GGA-PBE predicts that CsLaFeI₇ [R3m, rhombohedral] has a magnetization M of 0.00 μ_B/atom.